DFT results

Calculations on the (10-10) facet of hexagonal Al3In2PdY3 (P-62m) (12.3-Å-thick slab) with vdW-DF3-opt2 (remark: doubtful: it includes the strain energy of another functional's geometry) yield a specific surface energy of 1.33 J m-2.

Calculations on the (001) surface of PdAu4Ag4 (I4/mmm) (8.0 Å film) with PBEsol yield a specific surface energy of 1.28 J m-2.

Calculations on the (100) facet of tetragonal BiMgBaH (P4/nmm) (7.1-Å-thick slab) with PBEsol yield a specific surface energy of 0.66 J m-2.

Calculations on the (100) facet of tetragonal InSrP (P4/nmm) (8.6-Å-thick slab) with PET-OMat-S (machine-learned potential) yield a specific surface energy of 0.63 J m-2.

With MACE-MPA-0+D3(BJ) (machine-learned potential), we obtain for the (100) facet of triclinic BaSiTe3 (P-1) (5.6-Å-thick slab) a specific surface energy of 0.25 J m-2.

Calculations on the (100) facet of tetragonal InRh2La2 (P4/mbm) (11.4-Å-thick slab) with LDA (remark: doubtful: it includes the strain energy of another functional's geometry) yield a specific surface energy of 1.20 J m-2.

Calculations on the (110) facet of orthorhombic ZnRh2B (Cmcm) (5.6-Å-thick slab) with PET-OMat-S (machine-learned potential) yield a specific surface energy of 1.83 J m-2.

With HSE06, we obtain for the (10-11) facet of rhombohedral Ni2PdSi4 (R-3m) (12.6-Å-thick slab) (remark: doubtful: it includes the strain energy of another functional's geometry) a specific surface energy of 1.51 J m-2.

With HSE06, we obtain for the (100) surface of Ti2ZnAl3 (Cmmm) (7.7 Å film) (remark: doubtful: it includes the strain energy of another functional's geometry) a specific surface energy of 1.97 J m-2.

With r2SCAN, we obtain for the (101) surface of YScAs (P4/nmm) (10.8 Å film) a specific surface energy of 1.64 J m-2.

With LDA, we obtain for the (110) facet of cubic InAgAuCa (F-43m) (7.3-Å-thick slab) (remark: doubtful: it includes the strain energy of another functional's geometry) a specific surface energy of 0.86 J m-2.

Calculations on the (001) facet of orthorhombic cobalt monogermanide (Pnma) (12.1-Å-thick slab) with PBEsol yield a specific surface energy of 2.06 J m-2.

Calculations on the (10-10) facet of hexagonal Ti3Hf3GeSi2 (P-62m) (18.1-Å-thick slab) with vdW-DF2 (remark: doubtful: it includes the strain energy of another functional's geometry) yield a specific surface energy of 2.05 J m-2.

With r2SCAN+rVV10, we obtain for the (100) facet of orthorhombic ZnCo2Sc2 (Immm) (7.9-Å-thick slab) a specific surface energy of 2.00 J m-2.

With HSE06, we obtain for the (100) facet of orthorhombic In2TeMoO8 (Cmmm) (10.1-Å-thick slab) (remark: doubtful: it includes the strain energy of another functional's geometry) a specific surface energy of 1.52 J m-2.

With PBEsol, we obtain for the (110) facet of tetragonal Cu3Zr4 (I4/mmm) (11.4-Å-thick slab) a specific surface energy of 1.84 J m-2.